First-principles data

According to PBEsol, a neutral interstitial O atom in RhSrNaF6 in P312, no. 149 (27-atom cell) (remark: doubtful) has a calculated max. energy gap near E_F of 0.792 eV. At the GW (G₀W₀@HSE06) level, an In atom occupying a Ga lattice site in ordered Ga0.25Al0.75P0.25As0.75 in Pmm2, no. 25 (1 in 4) shows a calculated max. energy gap near E_F of 1.917 eV and a calculated HOMO-LUMO energy gap ΔE_HL of 1.917 eV. According to r²SCAN, a neutral interstitial H atom in ZrMgGe2O7 in C2, no. 5 (33-atom cell) has a calculated max. energy gap near E_F of 2.334 eV and a calculated HOMO-LUMO energy gap ΔE_HL of 2.334 eV. According to BEEF-vdW, As substituting for P in CuPN2 in I-42d (1 in 10) has a calculated max. energy gap near E_F of 1.816 eV and a calculated HOMO-LUMO energy gap ΔE_HL of 1.816 eV. At the r2SCAN+rVV10+SOC level, Cd3Hg3Se2Te4 in P1 shows a calculated max. energy gap near E_F of 0.470 eV and a calculated HOMO-LUMO energy gap ΔE_HL of 0.470 eV. According to HSE06, a Cu atom occupying a Mg lattice site (5-fold site) in Mg3BN3 in P4/mmm, no. 123 (1 in 24) has a calculated max. energy gap near E_F of 1.135 eV, a calculated HOMO-LUMO energy gap ΔE_HL of 0.000 eV and a largest local magnetic moment (spin contribution) of 0.239 μ_B. According to r²SCAN, an Ir atom occupying an Al lattice site in double perovskite TaAlSr2O6 in Fm-3m, no. 225 (1 in 4) has a calculated max. energy gap near E_F of 2.903 eV and a calculated HOMO-LUMO energy gap ΔE_HL of 2.903 eV. According to HSE06, CaBiO2I in Cmcm has a calculated max. energy gap near E_F of 3.774 eV and a calculated HOMO-LUMO energy gap ΔE_HL of 3.774 eV.